Computed values

Compound, System, Functional, Remark, Result
a-InGaZnO₄ cooled at a rate of 270 × 10¹² K/s, "O atom (neighbours Ga at 1.88 Å (which has 5 O), In at 2.15 Å (5 O), Ga at 2.15 Å (5 O); 2.63 Å from the defect) at an O vacancy holding one H (charge +1; as H on metal; the missing O was bonded to 1 In, 1 Ga and 2 Zn; nearest metals Ga at 1.9 Å, In at 2.2 Å, Zn at 2.3 Å, Zn at 2.5 Å and Zn at 3.6 Å)", HSE06 on r2SCAN geometries, such values missed their lab check; a learned potential made the glass; includes a lasting rearrangement of the glass, quadrupole coupling C_Q of ¹⁷O 5.22 MHz; field-gradient asymmetry η 0.38
amorphous In-Ga-Zn-O (In:Ga:Zn = 1:1:2), "O atom (bonded to 1 In, 1 Ga and 1 Zn; 2.68 Å from the defect) at an O vacancy holding one H (charge +1; as H on metal; the missing O was bonded to 2 Ga and 1 Zn; nearest metals Ga at 1.8 Å, Ga at 2.1 Å, Ga at 3.2 Å, Zn at 3.4 Å and Zn at 3.4 Å)", LAK on r2SCAN geometries, such values missed their lab check; a learned potential made the glass; includes a lasting rearrangement of the glass, quadrupole coupling C_Q of ¹⁷O -5.14 MHz
amorphous In-Ga-Zn oxide (In:Ga:Zn = 4:2:3), "O atom (bonded to 1 In, 2 Ga and 1 Zn; 3.23 Å from the defect) at an O vacancy (charge +2; the missing O was bonded to 2 In and 1 Ga; nearest metals In at 2.3 Å, In at 2.3 Å, Ga at 2.4 Å, Zn at 2.6 Å and Zn at 3.4 Å)", HSE06 on r2SCAN geometries, "such values missed their lab check; a learned potential made the glass; the sign means little, as η is near 1", quadrupole coupling C_Q of ¹⁷O -2.04 MHz
a-InGaO (In:Ga = 3:1), "O atom (bonded to 3 In at 2.04 to 2.25 Å), defect-free quenched configuration #4", r2SCAN with semicore states, such values missed their lab check; a learned potential made the glass, quadrupole coupling C_Q of ¹⁷O 5.56 MHz